First-principles data

MFM capacitor at V = 0 (film: Pca21 Hf<sub>0.5</sub>Zr<sub>0.5</sub>O<sub>2</sub> (001), both electrodes: W (110)), 8 cation planes thick, ordered alloy, bcc W strained to fit the film, abrupt single-domain model, polarization counted from cubic fluorite, with 1/6 O removed for each outermost cation at its top interface, polarized toward the top interface / RPBE on r2SCAN+rVV10 geometries (remark: not checked against measurements) / change in electron barrier height at the top interface relative to the stoichiometric interface -0.14 eV
orthorhombic ordered Hf<sub>0.5</sub>Zr<sub>0.5</sub>O<sub>2</sub> in No. 65, C<sub>Zr</sub>, each chemical potential set to the energy per atom of the pure element / HSE (remark: a hybrid suits this metal reservoir poorly; not checked against measurements) / energy of defect formation with the Fermi level at the gap centre 9.38 eV / ground-state defect charge for E<sub>F</sub> − E<sub>V</sub> = E<sub>g</sub>/2 0.00 e / E<sub>f</sub>(q = +4, E<sub>F</sub> = E<sub>VBM</sub>) 5.53 eV / E<sub>f</sub>(q = 0, E<sub>F</sub> = E<sub>VBM</sub>) 9.38 eV / E<sub>f</sub>(q = -2, E<sub>F</sub> = E<sub>VBM</sub>) 18.58 eV